{"formula": "Li2O4W", "sg": "Fd-3m", "case": "+2.4% (001) biaxial strain, out-of-plane dimension fixed", "xc": "PBEsol", "mean nearest-neighbor separation [Å]": 1.894, "shortest center-to-vertex distance in the O coordination polyhedron [Å]": 1.799, "maximum distance from O to its first-shell neighbors [Å]": 1.799}
{"formula": "alpha-quartz GeO2", "sg": "P3121", "xc": "PBEsol", "remark": "doubtful", "mean nearest-neighbor separation [Å]": 1.752, "shortest Ge–X distance (X any atom) [Å]": 1.752}
{"formula": "InAlMgO4", "sg": "R3m", "case": "+1.5% shear strain between [11-20] and [0001]", "xc": "PBE", "mean nearest-neighbor separation [Å]": 1.960, "shortest center-to-vertex distance in the In coordination polyhedron [Å]": 2.196, "maximum distance from In to its first-shell neighbors [Å]": 2.226}
{"formula": "GaInO3", "sg": "Cm", "case": "[010]–[100] shear strain: +2.25%", "xc": "PBE", "mean nearest-neighbor separation [Å]": 1.977, "shortest center-to-vertex distance in the Ga coordination polyhedron [Å]": 1.898, "maximum distance from Ga to its first-shell neighbors [Å]": 2.125}
{"formula": "Co5Pd2", "sg": "C2/m", "case": "+3% (100) biaxial strain, out-of-plane dimension fixed", "xc": "PBEsol", "mean nearest-neighbor separation [Å]": 2.491, "shortest center-to-vertex distance in the Co coordination polyhedron [Å]": 2.423, "maximum distance from Co to its first-shell neighbors [Å]": 2.883}
{"formula": "CdS2Te2Zn3", "sg": "P-4m2", "case": "+1.6% (001) biaxial strain, out-of-plane dimension fixed", "xc": "PBE", "mean nearest-neighbor separation [Å]": 2.553, "shortest center-to-vertex distance in the S coordination polyhedron [Å]": 2.448, "maximum distance from S to its first-shell neighbors [Å]": 2.462}
{"formula": "Ga4SSeTe2", "sg": "P3m1", "xc": "PBE+D3(BJ)", "mean nearest-neighbor separation [Å]": 2.501, "unit-cell parameter a [Å]": 3.903, "unit-cell parameter c [Å]": 15.98, "mean bond length between the Ga site and its 4 nearest neighbours [Å]": 2.530}
{"formula": "TaRu3", "sg": "Pm-3m", "case": "+1.5% uniaxial strain along [110], other dimensions held", "xc": "r2SCAN", "mean nearest-neighbor separation [Å]": 2.742, "shortest center-to-vertex distance in the Ru coordination polyhedron [Å]": 2.742, "maximum distance from Ru to its first-shell neighbors [Å]": 2.783}
{"formula": "AlN", "case": "at the lattice parameters of GaN", "xc": "PBE", "mean nearest-neighbor separation [Å]": 1.964, "mean bond length between the Al site and its 4 nearest neighbours [Å]": 1.970}
{"formula": "AlInO5Zn2", "sg": "P63/mmc", "case": "+2% (0001) biaxial strain, out-of-plane dimension fixed", "xc": "r2SCAN", "mean nearest-neighbor separation [Å]": 1.966, "shortest center-to-vertex distance in the Al coordination polyhedron [Å]": 1.881, "maximum distance from Al to its first-shell neighbors [Å]": 1.914}
{"formula": "BiSbTe3", "case": "2D sheet, under an in-plane biaxial strain of -1.5%", "xc": "PBEsol", "mean nearest-neighbor separation [Å]": 3.020, "distance between the outermost atomic planes [Å]": 7.539, "shortest center-to-vertex distance in the Bi coordination polyhedron [Å]": 3.019, "maximum distance from Bi to its first-shell neighbors [Å]": 3.210}
{"formula": "Fe2CoMn", "sg": "R3m", "case": "on the lattice of Fe2CoPt", "xc": "PBE", "mean nearest-neighbor separation [Å]": 2.541, "mean bond length between the Mn site and its 12 nearest neighbours [Å]": 2.654}